Computed values

gallium-doped SnO₂ with a dopant concentration of 10^15.8 cm⁻³, annealed at 1000 °C after growth at 1000 °C, an anion share of 0.9 and a hydrogen partial pressure of 10^0 bar
functional: VASP (PBEsol with hybrid band edges)
remark: hydrogen from H2 or its compound with the anion, whichever gives it the lower chemical potential
Fermi level at 300 K: 1.04 eV
log10 of the solid solubility limit in atoms/cm³: 18.22
solute supersaturation Δμ: -0.961 eV

magnesium-doped Ga₂O₃ with a dopant concentration of 10^18 cm⁻³, grown at 1000 °C with anion share 1 and a hydrogen partial pressure of 10^0 bar
functional: our DFT code (r2SCAN)
remark: hydrogen from H2 or its compound with the anion, whichever gives it the lower chemical potential
Fermi level at 300 K: 0.276 eV
acceptor ionisation energy: 0.385 eV

magnesium-doped GaN with a dopant concentration of 10^19 cm⁻³, grown at 1100 °C with anion share 1 and a hydrogen partial pressure of 10^0 bar
functional: our DFT code (r2SCAN)
remark: hydrogen from H2 or its compound with the anion, whichever gives it the lower chemical potential
Fermi level at 300 K: 0.124 eV
acceptor ionisation energy: 0.218 eV

beryllium-doped AlN containing 9 mol% GaN, with a dopant concentration of 10^15.2 cm⁻³, after growth in 10^0 bar of hydrogen at 1125 °C and anion share 1 followed by annealing at 1125 °C
functional: our DFT code (r2SCAN)
remark: hydrogen from H2 or its compound with the anion, whichever gives it the lower chemical potential
Fermi level at 300 K: 0.297 eV
acceptor ionisation energy: 0.278 eV

lithium-doped ZnO with a dopant concentration of 10^16 cm⁻³, annealed at 800 °C after growth at 1300 °C, an anion share of 1 and a hydrogen partial pressure of 10^0 bar
functional: VASP (PBEsol)
remark: hydrogen from H2 or its compound with the anion, whichever gives it the lower chemical potential
Fermi level at 300 K: 0.203 eV
acceptor ionisation energy: 0.234 eV
log10 of the solid solubility limit in atoms/cm³: 21.48
solute supersaturation Δμ: -2.25 eV

GeO₂ (dopant: Ga, doping density: 10^18/cm³, growth: 1100 °C at anion share 1)
functional: our DFT code (r2SCAN)
Fermi level at 300 K: 0.118 eV
log10 of the solid solubility limit in atoms/cm³: 20.53